At the RPBE on rescaled PBEsol geometries level, atomic chlorine adsorbed on the (111) surface of Cu (copper) in Fm-3m (unreconstructed (332) vicinal face with 11.7 Å terraces, close-packed B ledges (triangular microfacets) decorated with one chlorine atom per 7.6 Å, each attached to 2 Cu of the ledge's top edge) (remark: not checked against measurements) shows a ΔE vs. lowest-energy terrace site of -0.35 eV.